| crystal | symmetry | system | theory | remark | result |
|---|---|---|---|---|---|
| ordered Si<sub>0.5</sub>Sn<sub>0.5</sub> | Cm | - | r²SCAN-L | - | density of states within about 0.2 eV of the Fermi level 0.408 states/eV per atom |
| VRhCoZn | I-4m2 | at 20 gigapascals | r2SCAN | - | density of states within about 0.2 eV of the Fermi level 0.434 states/eV per atom; mean Fermi velocity 4.239 10⁵ m/s |
| Zr<sub>2</sub>Al | I4/mcm | - | r²SCAN+SOC | - | density of states within about 0.2 eV of the Fermi level 1.045 states/eV per atom |
| CsWBr6 | R-3m | +4.5% biaxial strain in the (0001) plane | AM05 | - | density of states within about 0.2 eV of the Fermi level 1.451 states/eV per atom |
| BaAsF | Cmcm | - | rev-vdW-DF2 | doubtful | density of states within about 0.2 eV of the Fermi level 0.172 states/eV per atom |
| Hf<sub>2</sub>TiC<sub>3</sub> | I4/mmm | keeping the Hf<sub>2</sub>ZrC<sub>3</sub> lattice | vdW-DF-cx | - | density of states within about 0.2 eV of the Fermi level 0.147 states/eV per atom |
| SrInSn | P6<sub>3</sub>mc | keeping the SrHgSn lattice | r2SCAN | - | density of states within about 0.2 eV of the Fermi level 0.723 states/eV per atom |
| YPdAs | P6<sub>3</sub>mc | - | r2SCAN | - | density of states within about 0.2 eV of the Fermi level 0.342 states/eV per atom |
| MgTaPt2 | P4/mmm | - | r2SCAN | - | density of states within about 0.2 eV of the Fermi level 0.367 states/eV per atom; mean Fermi velocity 6.678 10⁵ m/s; Drude plasma energy (mean over directions) 5.819 eV; Drude plasma energy (in the basal plane) 5.605 eV; Drude plasma energy (along c) 6.227 eV; resistivity times mean free path, ρλ (mean over directions) 12.00 10⁻¹⁶ Ω m² |
| HfInSn | Cmcm | - | PBEsol | - | density of states within about 0.2 eV of the Fermi level 0.481 states/eV per atom; shear modulus (Hill average) 49.93 GPa; Young's modulus (Hill average) 127.7 GPa; Poisson's ratio (Hill average) 0.278; longitudinal speed of sound in a polycrystal 3.935 km/s; transverse speed of sound in a polycrystal 2.181 km/s |
| InN | P-6m2 | - | r2SCAN | - | density of states within about 0.2 eV of the Fermi level 0.100 states/eV per atom |
| SrSi | Pnma | - | PBEsol+SOC | - | density of states within about 0.2 eV of the Fermi level 0.328 states/eV per atom |
| CaZnAl<sub>4</sub> | F-43m | - | PBEsol | - | density of states within about 0.2 eV of the Fermi level 0.471 states/eV per atom; Drude plasma energy (mean over directions) 6.091 eV; resistivity times mean free path, ρλ (mean over directions) 11.24 10⁻¹⁶ Ω m² |
| eta-AuSn<sub>4</sub> | Ccce | +1.6% (010) biaxial strain | HISS+SOC | - | density of states within about 0.2 eV of the Fermi level 0.381 states/eV per atom; energy relative to the unstrained cell 3.623 meV/atom; mean in-plane stress, positive in tension 1.427 GPa |
| Ga<sub>2</sub>Se<sub>2</sub>Te | R-3m | - | rVV10 | - | density of states within about 0.2 eV of the Fermi level 0.325 states/eV per atom |
| Pt<sub>6</sub>Zn<sub>2</sub>N | Fm-3m | keeping the Ni<sub>6</sub>Zn<sub>2</sub>N lattice | PBEsol | - | density of states within about 0.2 eV of the Fermi level 0.472 states/eV per atom |
| Sr<sub>2</sub>FeO<sub>2</sub>F<sub>2</sub> | I4/mmm | - | WC | - | density of states within about 0.2 eV of the Fermi level 0.332 states/eV per atom; spin polarisation near the Fermi level -76.81 %; largest spin moment on one atom 2.890 μB |
| Ge3Pb3C2 | R3m | - | r2SCAN | - | density of states within about 0.2 eV of the Fermi level 0.218 states/eV per atom |
| InGa2Ge | Pmmm | - | PBEsol | doubtful: the k-mesh, or the interpolation on it, may be too coarse | density of states within about 0.2 eV of the Fermi level 0.430 states/eV per atom; mean Fermi velocity 9.395 10⁵ m/s |
| Mo<sub>3</sub>S<sub>4</sub>Se<sub>2</sub> | Cm | - | rVV10 | - | density of states within about 0.2 eV of the Fermi level 0.455 states/eV per atom; shear modulus (Hill average) 25.12 GPa; Young's modulus (Hill average) 63.71 GPa; Poisson's ratio (Hill average) 0.268 |
| Mo2CoB2 | Immm | - | LDA | - | density of states within about 0.2 eV of the Fermi level 0.535 states/eV per atom |
| MgVCl<sub>6</sub> | R-3 | keeping the MgCrCl<sub>6</sub> lattice | r²SCAN+SOC | - | density of states within about 0.2 eV of the Fermi level 0.526 states/eV per atom; largest spin moment on one atom 1.162 μB; largest orbital moment on one atom, in size 0.079 μB |
| PtNi<sub>2</sub>Zn | I-4m2 | - | PBEsol+SOC | - | density of states within about 0.2 eV of the Fermi level 1.155 states/eV per atom; largest spin moment on one atom 0.509 μB; largest orbital moment on one atom, in size 0.066 μB |
| Ni<sub>2</sub>C | I4/mcm | at 8 gigapascals | PBEsol | - | density of states within about 0.2 eV of the Fermi level 0.367 states/eV per atom |
| TaHfCN | R3m | - | optB88-vdW | - | density of states within about 0.2 eV of the Fermi level 0.297 states/eV per atom; mean Fermi velocity 7.647 10⁵ m/s |
| CuZn<sub>2</sub>Ge | Pmm2 | - | LDA (VWN) | - | density of states within about 0.2 eV of the Fermi level 0.297 states/eV per atom; mean Fermi velocity 9.350 10⁵ m/s |
| SrPt<sub>2</sub>In<sub>2</sub> | I4/mmm | - | r²SCAN+rVV10 | - | density of states within about 0.2 eV of the Fermi level 0.478 states/eV per atom |
| LaCr<sub>2</sub>Si<sub>2</sub>C | P4/mmm | - | r2SCAN | - | density of states within about 0.2 eV of the Fermi level 0.564 states/eV per atom |
| V4N2AsSb | P-6m2 | - | HSE06 | - | density of states within about 0.2 eV of the Fermi level 0.577 states/eV per atom |
| LaCuC<sub>2</sub> | Amm2 | - | LDA | - | density of states within about 0.2 eV of the Fermi level 0.278 states/eV per atom; mean Fermi velocity 4.225 10⁵ m/s |
| HfV<sub>2</sub>SiC<sub>4</sub> | P3m1 | - | HSE06 | - | density of states within about 0.2 eV of the Fermi level 0.245 states/eV per atom; shear modulus (Hill average) 35.05 GPa; Young's modulus (Hill average) 99.29 GPa; elastic constant C11 311.7 GPa; elastic constant C12 132.8 GPa; elastic constant C13 144.9 GPa |
| Sr3CaLi2 | P4/mmm | - | r2SCAN | - | density of states within about 0.2 eV of the Fermi level 1.000 states/eV per atom; Drude plasma energy (mean over directions) 3.705 eV; Drude plasma energy (in the basal plane) 3.699 eV; Drude plasma energy (along c) 3.717 eV; resistivity times mean free path, ρλ (mean over directions) 18.73 10⁻¹⁶ Ω m²; resistivity times mean free path, ρλ (in the basal plane) 19.94 10⁻¹⁶ Ω m² |